- monoclinic IrCo5Al6 (space group C2/m), Cu_Co defect (site 1 of 3), substituted fraction x = 1/15: PBEsol DOS near E_F (about ±0.4 eV) 0.482 states/eV per atom
- tetragonal VW2Ge3Si3 (space group I4mm): WC calculated energy gap 0.00 eV